Calculated properties

When a Rh₅Si₃(010) slab (Pbam) (5.1 Å film) is calculated with MACE-MPA-0 (machine-learned potential), the E_surf is 1.93 J/m2.
When HfNiAl₅ (P4/mmm) is calculated with LAK, the electronic density of states near the Fermi level (within about 0.4 eV) is 0.347 states/eV per atom.
We ran HSE12s on the (11-20) surface of La6Co2Pd (P-31m) (7.0 Å film) and found that its theoretical electronic band gap is 0.00 eV.
When ordered Mg₀.₅Hg₀.₂₅Zn₀.₂₅S (I4̄2m) is calculated with MACE-MPA-0 (machine-learned potential), the formation enthalpy is -0.94 eV per atom.
We ran GGA-PBEsol on a neutral gallium-on-scandium antisite (next to 2 Ga, 1 Se and 3 Te) in Sc₄GaTe₂Se (P2/m) (32-atom cell) and found that its electronic density of states near the Fermi level (within about 0.4 eV) is 0.447 states/eV per atom.
When a LaAg₄Al₂(100) slab (I4/mmm) (3.5 Å film) is calculated with r2SCAN meta-GGA, the mean nearest-neighbour (NN) spacing is 2.838 Å, the separation of the film's two opposite outermost atomic planes is 2.757 Å and the minimum interatomic distance is 2.731 Å.
When K₂Na₂PdPtAs₄ (C2/m) is calculated with MACE-MPA-0 (machine-learned potential), the polycrystalline shear modulus in the Voigt-Reuss-Hill approximation is 10.85 GPa, the Young's modulus E in the Hill approximation is 28.52 GPa, the frequency of the highest optical mode at Γ in the computed cell is 236.3 cm^-1, the mixing enthalpy with respect to Cmcm KNaPdAs₂ and Cmcm KNaPtAs₂ is -2.168 meV atom⁻¹, the polycrystalline Poisson's ratio ν (Hill average) is 0.314 and the speed of sound (longitudinal, polycrystalline) is 2.890 km/s.
When an AlZrTaO₆(100) slab (P4₂nm) (4.7 Å film) is calculated with DFT-LDA, the electron affinity (EA) is 4.21 eV.
When the (110) surface of Cs2MnCl6 (Fm-3m) (14.3 Å film) is calculated with HSE06 hybrid DFT, the maximum local spin moment is 3.245 μ_B.
We ran rev-vdW-DF2 on Ag substituting for Ir (6-fold site) in Mn4Ir7Ge6 (Im-3m) (1 in 14) (remark: not the ground state) and found that its electronic density of states near the Fermi level (within about 0.4 eV) is 0.604 states/eV per atom, its spin polarization P close to the Fermi level is 11.49 %, its total magnetic moment per cell is 33.17 μ_B and its maximum local spin moment is 3.738 μ_B.
We ran GGA-PBEsol on Mo₄C₃Si (Pmm2) and found that its electronic density of states near the Fermi level (within about 0.4 eV) is 0.360 states/eV per atom.
When a neutral Se interstitial in ZnIn3AsSe4 (P1) (36-atom cell, from the pure elements) is calculated with MACE-MPA-0+D3(BJ) (machine-learned potential), the ΔE_f is 1.40 eV.